Computed values

We ran r²SCAN+rVV10 on KLuPo2 in R-3m and found that its mean electron effective mass is 0.45 m_e.